Compound & Space group & Method & Stiffness matrix element C13 [GPa] & Stiffness matrix element C33 [GPa] & Stiffness matrix element C44 [GPa] & Poisson's ratio (Hill) & Polycrystalline longitudinal elastic wave velocity v_l [km s⁻¹] & Transverse wave speed c_T in a polycrystalline solid [km s⁻¹] \\
\hline
CuAl₃P₂Se₂ & No. 115 & r2SCAN meta-GGA & 62.59 & 113.2 & 49.64 & 0.291 & 6.096 & 3.310 \\